Simulation summary

[r²SCAN+U] Ca2Fe7O11 [P-1]: V/N = 10.6 Å3/atom
[PBE] LiZn₂AlS₄ [No. 31]: V/N = 20.1 Å3/atom